Calculations on oxygen vacancy in amorphous In–Ga–Zn–O (In:Ga:Zn = 10:1:1) (25 sampled electron trap sites, EF at the CBM) with HSE06 (remark: a learned potential made the glass; not checked against measurements) yield a percentage of sites whose stable charge state is +2 of 88 % and a percentage of sites whose stable charge state is 0 of 12 %.

Calculations on V_O in a-InGaZnO₄ (cooling rate 3 K/ps) with r2SCAN (remark: a learned potential made the glass; probably too shallow; leaves out levels buried in the valence band; some of its traps are shallow in r2SCAN, and may ionise in a larger cell) yield an inter-site standard deviation of the occupied defect-state Kohn-Sham eigenvalue, charge 0 of 0.30 eV.

Calculations on pyridine adsorbed on bare GaAs(110) (molecular adsorption, coverage 0.74 nm⁻²) with ωB97M-V//r2SCAN+rVV10 (remark: the same calculation in r2SCAN+rVV10 missed its lab check) yield an electronic adsorption energy ΔE_ads, exothermic negative of -1.42 eV.

With r2SCAN-D4//ωB97X-D3(BJ), we obtain for gaseous SiF(NMe2)3 (name: tris(dimethylamino)fluorosilane) (remark: not checked against measurements) a vertical ionization potential of 7.61 eV and an IP_ad of 7.07 eV.

Calculations on the aqueous conversion of [Ni(C6H5O7)(H2O)3]⁻ (octahedral, triplet, ligand bound by 1 alcohol OH and 2 carboxyl O, protonated at coordinated alcohol O) to [Ni(C6H5O7)(H2O)4]⁻ (octahedral, triplet, ligand bound by 1 alcohol OH and 1 carboxyl O, protonated at coordinated alcohol O) (balanced by liquid water; ligand, in any protonation state: citrate) with LC-ωPBE-D3(BJ)/SMD//B3LYP-D4 with no outer waters (remark: not checked against measurements) yield a standard free energy change ΔG° at 25 °C of 34.1 kJ/mol.

Calculations on an In atom (neighbours O at 2.10, 2.13, 2.17, 2.17 and 2.19 Å; nearest metal In at 3.16 Å; 2.13 Å from the defect) at an O vacancy (charge +1; the missing O was bonded to 3 In; nearest metals In at 1.8 Å, In at 2.1 Å, In at 2.3 Å, In at 3.1 Å and Ga at 3.3 Å) in a-InGaZnO (In:Ga:Zn = 2:1:1) with r2SCAN (remark: a learned potential made the glass; it may ionize in a larger cell; this form is never the stable one in HSE06) yield an integrated s spin density within the atom's PAW sphere of 0.022 electrons, a p component of the local spin magnetization in the PAW sphere of 0.016 electrons and a nd↑ − nd↓ in the atom's PAW sphere of 0.008 electrons.

Calculations on Pbcn-Hf₀.₅Zr₀.₅O₂ containing 6.25 at.% Ta (cation basis) and 3.12 at.% N (anion basis) (fully relaxed, single Hf₁₅Zr₁₅Ta₂O₆₂N₂ SQS) with r2SCAN (remark: not checked against measurements) yield a relative energy with respect to the ferroelectric Pca2_1 phase of 33.8 meV per formula unit.

With r2SCAN ΔSCF on r2SCAN+rVV10 geometries, we obtain for a C atom (bonded to 3 H and In; one of 3 alike) of intact adsorbed InMe3 on bare Si(100) in the p(2×2) buckled-dimer reconstruction (surface coverage 0.85 nm⁻²) (remark: not checked against measurements; at best metastable, as a reacted form is lower) a C 1s core-electron binding energy shift (ΔCEBE) from C attached to 3 H and one In in gaseous Me3In of -2.07 eV, an initial-state part of the C 1s shift (relative to C bonded to 3 H and In in gaseous InMe3) of -0.20 eV and a final-state (screening) part of the C 1s shift (relative to C bonded to 3 H and In in gaseous InMe3) of -1.87 eV.

With HSE06-D3(BJ)//r2SCAN+rVV10, we obtain for the reaction Ru(dmbd)(CO)3 → C9H9O3Ru* + H* (by C-H scission; Ru(dmbd)(CO)3 = tricarbonyl(2,3-dimethylbutadiene)ruthenium) on amorphous MoO3 with 4.1 OH per nm² (a model of molybdenum's native oxide) (1.46 nm² cell) (remark: not checked against measurements; one patch of a glass that a learned potential made) an E(adsorbed products) − E(separated reactants) of -1.08 eV.

Calculations on the oxygen vacancy in monoclinic hafnium dioxide (spin-1 defect with charge -2, at the oxygen site surrounded by 4 hafnium atoms at an average of 2.20 Å, symmetry close to C1) with DD-PBE0 on HSE06 geometries (remark: the ground state is unsure) yield a N↑ − N↓ summed over all Hf atoms of 1.38 electrons and a N↑ − N↓ summed over all O atoms of 0.62 electrons.

Calculations on a surface Co atom (bonded to H and 9 Co; level with the adsorbate-free surface's top heavy atom; one of 4 alike) beside reacted CoCp2 (split into C10H8Co (on Co) and 2 × H (on Co)) on clean Co(0001) (surface coverage 1.19 nm⁻²) with r2SCAN+rVV10 (remark: other products may be lower) yield a bond length d(Co-H) of 1.76 Å, a smallest bond length d(Co–Co) of 2.41 Å and a longest Co–Co bond length of 2.49 Å.

With r2SCAN+rVV10, we obtain for MoCl₅ on Si₀.₅Ge₀.₅(100)-(2×1):Cl, one Cl on every dimer atom (molecular adsorption, coverage 0.82 nm⁻²) (remark: one random arrangement of the alloy) a d_min(Mo_ads···Cl_surf), nonbonded of 3.34 Å and a largest adsorption-induced change in Mo-Cl bond length of 0.053 Å.

Calculations on amorphous gallium-zinc oxide with a cation ratio of Ga:Zn = 5:1 with r2SCAN (remark: a learned potential made the glass) yield a percentage of O atoms with coordination number 2 of 2 %, a percentage of O atoms with coordination number 3 of 85 %, a percentage of O atoms with coordination number 4 of 13 % and a percentage of O atoms with coordination number 5 of 0 %.

With r2SCAN-D4//rev-vdW-DF2, we obtain for solid Cu(C9H27Si4)(C5H8N2) (C9H27Si4 has SMILES C[Si](C)(C)[Si-]([Si](C)(C)C)[Si](C)(C)C, C5H8N2 has SMILES Cn1[c-][n+](C)cc1) (molecular crystal, SG C2/c, 4 f.u./primitive cell) (remark: the same calculation in rev-vdW-DF2 missed its lab check on differences between like compounds) a sublimation energy excluding zero-point and thermal contributions of 129.8 kJ/mol, an enthalpy of sublimation at 298 K, estimated as the static sublimation energy minus 2RT of 124.9 kJ/mol and a DFT-D4 dispersion term in the electronic sublimation energy of 83.4 kJ/mol.

With harmonic transition-state theory on RPBE//rev-vdW-DF2, we obtain for the elementary step SiHCl₂* + * → SiHCl* + Cl* on Ni(111) a log10 of the forward rate constant in s⁻¹ at 200 °C of 11.4, a log10 of the forward rate constant in s⁻¹ at 300 °C of 11.6, a log10 of the forward rate constant in s⁻¹ at 400 °C of 11.7 and a base-10 logarithm of the per-site reverse rate constant in s⁻¹ at 300 °C and unit coverages of 8.3.

With rev-vdW-DF2, we obtain for BF₃ adsorbate on a clean CoSi₂(111) substrate ending in a Si/Co/Si trilayer (molecular adsorption, coverage 0.91 nm⁻²) (remark: not checked against measurements; at best metastable, as a reacted form is lower in r2SCAN+rVV10) an electronic adsorption energy ΔE_ads, exothermic negative of -0.20 eV.